DFT results

## CuAgAl2O4 [P2/m]
MACE-MPA-0 (machine-learned potential) results
E<sub>mix</sub> (ref. CuAlO<sub>2</sub> and AgAlO<sub>2</sub>, both R-3m): 19.83 meV atom⁻¹

## Cu<sub>3</sub>AgAl<sub>4</sub>O<sub>8</sub> [R-3m]
DFT-LDA results
remark: doubtful: it includes the strain energy of another functional's geometry
E<sub>mix</sub> (ref. CuAlO<sub>2</sub> and AgAlO<sub>2</sub>, both R-3m): 10.04 meV atom⁻¹

## CuAg3Al4O8 [R-3m]
PBEsol+U results
remark: doubtful: it includes the strain energy of another functional's geometry
E<sub>mix</sub> (ref. CuAlO<sub>2</sub> and AgAlO<sub>2</sub>, both R-3m): 11.41 meV atom⁻¹